DFT-HSE06 predicts that MnGa2AlO6 [P-1] has a magnetic moment of 0.00 μB per atom.